Relaxed structures from a DFT study of HI adsorbed on Ru/Si-terminated CsCl-type RuSi(110) precovered with 5.1 I per nm²

They can include metastable forms and reference structures, such as a clean host or a free molecule. Learned potentials proposed many of the starting structures, and made any amorphous part.

A slab (HI6Ru32Si32), relaxed in rev-vdW-DF2 with the first 32 atoms held:
71
Lattice="10.1525 0 0 -3.3842 9.5719 0 0 0 25" pbc="T T F"
Ru 0.846 1.196 6
Si 3.384 1.196 6
Ru 5.922 1.196 6
Si 8.46 1.196 6
Si 0 3.59 6
Ru 2.538 3.59 6
Si 5.076 3.59 6
Ru 7.614 3.59 6
Ru -0.846 5.982 6
Si 1.692 5.982 6
Ru 4.23 5.982 6
Si 6.768 5.982 6
Si -1.692 8.375 6
Ru 0.846 8.375 6
Si 3.384 8.375 6
Ru 5.922 8.375 6
Si 0 0 8.072
Ru 2.538 0 8.072
Si 5.076 0 8.072
Ru 7.614 0 8.072
Ru -0.846 2.393 8.072
Si 1.692 2.393 8.072
Ru 4.23 2.393 8.072
Si 6.768 2.393 8.072
Si -1.692 4.786 8.072
Ru 0.846 4.786 8.072
Si 3.384 4.786 8.072
Ru 5.922 4.786 8.072
Ru -2.538 7.179 8.072
Si 0 7.179 8.072
Ru 2.538 7.179 8.072
Si 5.076 7.179 8.072
Ru 0.865 1.177 10.108
Ru 5.936 1.187 10.134
Si 0.007 3.585 10.144
Ru 2.557 3.583 10.108
Ru 7.605 3.585 10.095
Ru -0.847 5.993 10.085
Ru 4.199 6.008 10.114
Ru 0.845 8.38 10.134
Ru 5.894 8.4 10.128
Si 3.4 1.193 10.216
Si 8.457 1.193 10.196
Si 5.069 3.596 10.194
Si 1.693 5.98 10.198
Si 6.753 5.993 10.158
Si -1.692 8.375 10.196
Si 3.373 8.382 10.223
Ru -0.797 2.411 12.134
Ru 0.834 4.731 12.124
Ru 5.948 4.82 12.131
Si 8.458 4.789 12.147
Ru 7.613 7.127 12.139
Si 0.004 0.002 12.208
Si 5.07 0.005 12.232
Si 1.733 2.365 12.152
Ru 4.293 2.393 12.194
Si 6.795 2.418 12.203
Si -0.028 7.143 12.214
Ru 2.504 7.159 12.236
Si 5.024 7.19 12.221
Ru -0.866 9.548 12.222
Ru 7.631 0.006 12.262
Si 3.382 4.777 12.329
I -0.325 3.795 14.61
I 6.384 6.326 14.565
I 3.826 3.318 14.766
I 2.136 7.09 14.928
I -1.15 9.399 14.913
I 7.625 0.267 15.053
H 8.667 1.585 15.085

A slab (HI6Ru32Si32), relaxed in rev-vdW-DF2 with the first 32 atoms held:
71
Lattice="10.1525 0 0 -3.3842 9.5719 0 0 0 25" pbc="T T F"
Ru 0.846 1.196 6
Si 3.384 1.196 6
Ru 5.922 1.196 6
Si 8.46 1.196 6
Si 0 3.59 6
Ru 2.538 3.59 6
Si 5.076 3.59 6
Ru 7.614 3.59 6
Ru -0.846 5.982 6
Si 1.692 5.982 6
Ru 4.23 5.982 6
Si 6.768 5.982 6
Si -1.692 8.375 6
Ru 0.846 8.375 6
Si 3.384 8.375 6
Ru 5.922 8.375 6
Si 0 0 8.072
Ru 2.538 0 8.072
Si 5.076 0 8.072
Ru 7.614 0 8.072
Ru -0.846 2.393 8.072
Si 1.692 2.393 8.072
Ru 4.23 2.393 8.072
Si 6.768 2.393 8.072
Si -1.692 4.786 8.072
Ru 0.846 4.786 8.072
Si 3.384 4.786 8.072
Ru 5.922 4.786 8.072
Ru -2.538 7.179 8.072
Si 0 7.179 8.072
Ru 2.538 7.179 8.072
Si 5.076 7.179 8.072
Ru 0.853 1.182 10.11
Ru 5.925 1.193 10.145
Si 0.004 3.582 10.146
Ru 2.565 3.574 10.104
Ru 7.604 3.587 10.09
Ru -0.844 5.991 10.09
Ru 4.204 5.997 10.114
Ru 0.853 8.374 10.124
Ru 5.883 8.401 10.129
Si 3.392 1.185 10.216
Si 8.458 1.193 10.203
Si 5.075 3.594 10.196
Si 1.692 5.982 10.191
Si 6.757 5.997 10.158
Si -1.696 8.378 10.194
Si 3.374 8.386 10.223
Ru -0.806 2.42 12.137
Ru 0.846 4.725 12.124
Si -1.693 4.791 12.149
Ru 5.966 4.817 12.137
Ru 7.606 7.141 12.133
Si 1.732 2.365 12.157
Ru 4.252 2.422 12.226
Si 6.795 2.434 12.199
Si 3.39 4.785 12.209
Ru 2.522 7.147 12.222
Si -0.011 7.153 12.226
Si 5.037 7.205 12.223
Ru -0.835 9.523 12.191
Si 1.672 9.557 12.231
Si 0.011 0.014 12.308
Ru 7.613 0.02 12.274
I -0.31 3.802 14.608
I 6.301 6.224 14.564
I 1.597 0.039 14.788
I 4.36 2.707 14.922
I 2.125 7.021 14.928
I 7.578 0.231 15.037
H 8.557 1.594 15.086

A slab (HI6Ru32Si32), relaxed in rev-vdW-DF2 with the first 32 atoms held:
71
Lattice="10.1525 0 0 -3.3842 9.5719 0 0 0 25" pbc="T T F"
Ru 0.846 1.196 6
Si 3.384 1.196 6
Ru 5.922 1.196 6
Si 8.46 1.196 6
Si 0 3.59 6
Ru 2.538 3.59 6
Si 5.076 3.59 6
Ru 7.614 3.59 6
Ru -0.846 5.982 6
Si 1.692 5.982 6
Ru 4.23 5.982 6
Si 6.768 5.982 6
Si -1.692 8.375 6
Ru 0.846 8.375 6
Si 3.384 8.375 6
Ru 5.922 8.375 6
Si 0 0 8.072
Ru 2.538 0 8.072
Si 5.076 0 8.072
Ru 7.614 0 8.072
Ru -0.846 2.393 8.072
Si 1.692 2.393 8.072
Ru 4.23 2.393 8.072
Si 6.768 2.393 8.072
Si -1.692 4.786 8.072
Ru 0.846 4.786 8.072
Si 3.384 4.786 8.072
Ru 5.922 4.786 8.072
Ru -2.538 7.179 8.072
Si 0 7.179 8.072
Ru 2.538 7.179 8.072
Si 5.076 7.179 8.072
Ru 0.845 1.192 10.112
Ru 5.905 1.209 10.13
Ru 2.557 3.583 10.113
Ru 7.611 3.578 10.093
Ru -0.833 5.987 10.097
Ru 4.215 5.979 10.098
Ru 0.831 8.383 10.12
Ru 5.904 8.388 10.095
Si 3.377 1.191 10.216
Si 8.461 1.191 10.22
Si 0.005 3.583 10.163
Si 5.073 3.588 10.199
Si 1.697 5.99 10.204
Si 6.764 5.989 10.152
Si -1.704 8.383 10.198
Si 3.377 8.386 10.177
Ru 5.97 4.802 12.134
Ru 7.603 7.139 12.13
Si 5.014 0.028 12.239
Ru -0.807 2.433 12.166
Si 1.731 2.366 12.158
Ru 4.245 2.426 12.231
Si 6.799 2.392 12.221
Ru 0.845 4.728 12.159
Si -1.695 4.796 12.152
Si 3.379 4.814 12.238
Si 0.023 7.156 12.223
Ru 2.593 7.205 12.172
Si 5.089 7.179 12.165
Ru -0.858 9.52 12.2
Ru 4.211 9.527 12.192
Si 10.121 0.014 12.402
I -0.252 3.856 14.59
I 6.362 6.159 14.581
I 2.973 8.633 14.589
I 1.482 0.053 14.785
I 4.266 2.729 14.942
H 6.425 2.285 16.13
I 7.674 1.869 17.157

A slab (HI6Ru32Si32), relaxed in rev-vdW-DF2 with the first 32 atoms held:
71
Lattice="10.1525 0 0 -3.3842 9.5719 0 0 0 25" pbc="T T F"
Ru 0.846 1.196 6
Si 3.384 1.196 6
Ru 5.922 1.196 6
Si 8.46 1.196 6
Si 0 3.59 6
Ru 2.538 3.59 6
Si 5.076 3.59 6
Ru 7.614 3.59 6
Ru -0.846 5.982 6
Si 1.692 5.982 6
Ru 4.23 5.982 6
Si 6.768 5.982 6
Si -1.692 8.375 6
Ru 0.846 8.375 6
Si 3.384 8.375 6
Ru 5.922 8.375 6
Si 0 0 8.072
Ru 2.538 0 8.072
Si 5.076 0 8.072
Ru 7.614 0 8.072
Ru -0.846 2.393 8.072
Si 1.692 2.393 8.072
Ru 4.23 2.393 8.072
Si 6.768 2.393 8.072
Si -1.692 4.786 8.072
Ru 0.846 4.786 8.072
Si 3.384 4.786 8.072
Ru 5.922 4.786 8.072
Ru -2.538 7.179 8.072
Si 0 7.179 8.072
Ru 2.538 7.179 8.072
Si 5.076 7.179 8.072
Ru 0.814 1.214 10.12
Ru 5.935 1.189 10.112
Ru 2.533 3.592 10.1
Ru 7.609 3.592 10.145
Ru -0.869 5.99 10.11
Ru 4.27 5.96 10.122
Ru 0.839 8.378 10.088
Ru 5.931 8.37 10.125
Si 3.387 1.198 10.158
Si 8.458 1.189 10.225
Si -0.017 3.594 10.194
Si 5.087 3.583 10.19
Si 1.688 5.984 10.154
Si 6.772 5.98 10.222
Si -1.695 8.39 10.192
Si 3.388 8.371 10.185
Ru 2.578 0.047 12.141
Ru 4.222 2.346 12.145
Ru 0.854 4.843 12.142
Ru 2.51 7.14 12.119
Si 10.147 0.006 12.232
Ru -0.851 2.412 12.241
Si 1.647 2.444 12.183
Si 6.747 2.367 12.201
Si 3.419 4.747 12.18
Si -1.66 4.812 12.224
Ru -2.513 7.206 12.221
Si -0.01 7.225 12.17
Si 5.083 7.175 12.21
Ru 4.24 9.511 12.193
Ru 5.93 4.784 12.263
Si 1.72 9.532 12.264
I 2.987 1.533 14.573
I 1.932 5.661 14.594
I 3.276 9.501 14.794
I -0.783 2.63 14.934
I -2.379 7.523 14.938
I 5.893 4.627 15.032
H 4.985 3.22 15.074

A slab (HI6Ru32Si32), relaxed in rev-vdW-DF2 with the first 32 atoms held:
71
Lattice="10.1525 0 0 -3.3842 9.5719 0 0 0 25" pbc="T T F"
Ru 0.846 1.196 6
Si 3.384 1.196 6
Ru 5.922 1.196 6
Si 8.46 1.196 6
Si 0 3.59 6
Ru 2.538 3.59 6
Si 5.076 3.59 6
Ru 7.614 3.59 6
Ru -0.846 5.982 6
Si 1.692 5.982 6
Ru 4.23 5.982 6
Si 6.768 5.982 6
Si -1.692 8.375 6
Ru 0.846 8.375 6
Si 3.384 8.375 6
Ru 5.922 8.375 6
Si 0 0 8.072
Ru 2.538 0 8.072
Si 5.076 0 8.072
Ru 7.614 0 8.072
Ru -0.846 2.393 8.072
Si 1.692 2.393 8.072
Ru 4.23 2.393 8.072
Si 6.768 2.393 8.072
Si -1.692 4.786 8.072
Ru 0.846 4.786 8.072
Si 3.384 4.786 8.072
Ru 5.922 4.786 8.072
Ru -2.538 7.179 8.072
Si 0 7.179 8.072
Ru 2.538 7.179 8.072
Si 5.076 7.179 8.072
Ru 0.846 1.191 10.112
Ru 5.903 1.209 10.127
Ru 2.555 3.583 10.116
Ru 7.611 3.579 10.091
Ru -0.834 5.987 10.1
Ru 4.214 5.979 10.098
Ru 0.832 8.381 10.121
Ru 5.905 8.389 10.095
Si 3.376 1.192 10.215
Si 8.461 1.191 10.214
Si 0.005 3.584 10.164
Si 5.073 3.589 10.198
Si 1.694 5.988 10.208
Si 6.764 5.989 10.152
Si -1.703 8.382 10.198
Si 3.376 8.384 10.175
Ru 5.971 4.802 12.133
Ru 7.602 7.14 12.131
Si 5.018 0.03 12.236
Ru -0.806 2.431 12.162
Si 1.731 2.363 12.165
Ru 4.244 2.43 12.231
Si 6.801 2.397 12.215
Ru 0.841 4.729 12.165
Si 3.376 4.813 12.237
Si 8.452 4.792 12.157
Si 0.023 7.157 12.227
Ru 2.594 7.2 12.173
Si 5.089 7.182 12.166
Ru -0.853 9.52 12.2
Ru 4.207 9.528 12.185
Si 10.126 0.015 12.389
I -0.302 3.82 14.591
I 6.34 6.181 14.577
I 2.984 8.66 14.577
I 1.524 0.064 14.792
I 4.468 2.618 14.939
H 3.183 4.463 16.06
I 2.415 5.536 17.081
